According to DFT (r2SCAN), a Ga atom (neighbours O at 1.85, 1.88 and 1.89 Å; nearest metal Zn at 2.91 Å; 1.8 Å from the defect) with the most spin in its sphere at an O vacancy (charge +1; the missing O was bonded to 2 Ga and 2 Zn; nearest metals Ga at 1.8 Å, Zn at 2.0 Å, Zn at 2.2 Å, Ga at 2.3 Å and Ga at 3.2 Å) in a-Ga-Zn-O (cation ratio Ga:Zn = 5:1) (remark: not checked against measurements; a learned potential made the glass; this method's Ga and In couplings were 30 to 70% too small in two measured radicals; the isotropic part lacks core polarization; this form is never the stable one in HSE06) has an isotropic hyperfine coupling a_iso of gallium-69 of 2558 MHz, a smallest-magnitude principal component of the ⁶⁹Ga HFC tensor of 2495 MHz, a ⁶⁹Ga hyperfine principal value (intermediate in magnitude) of 2499 MHz and a principal ⁶⁹Ga hyperfine coupling constant of largest magnitude of 2681 MHz.

According to DFT (r2SCAN), a Ga atom (neighbours O at 1.92, 1.92, 1.97 and 1.99 Å; nearest metal Ga at 2.95 Å; 1.7 Å from the defect) with the most spin in its sphere at an O vacancy (charge +1; the missing O was bonded to 3 Ga; nearest metals Ga at 1.7 Å, Ga at 1.9 Å, Ga at 2.0 Å, Ga at 3.1 Å and Ga at 3.4 Å) in a-Ga2O3 (remark: not checked against measurements; a learned potential made the glass; this method's Ga and In couplings were 30 to 70% too small in two measured radicals; the isotropic part lacks core polarization; this form is never the stable one in HSE06) has an isotropic hyperfine coupling a_iso of gallium-69 of 1997 MHz, a smallest-magnitude principal component of the ⁶⁹Ga HFC tensor of 1948 MHz, a ⁶⁹Ga hyperfine principal value (intermediate in magnitude) of 1949 MHz and a principal ⁶⁹Ga hyperfine coupling constant of largest magnitude of 2095 MHz.